Calculated properties

Q: What does r²SCANh give for double perovskite Ba2CaTeO6?
A: The low-frequency dielectric constant is 16.5.

Q: What does r²SCAN+rVV10 give for ordered Bi2Te2.5S0.5 (R-3m, rhombohedral)?
A: The low-frequency dielectric constant is 70.0.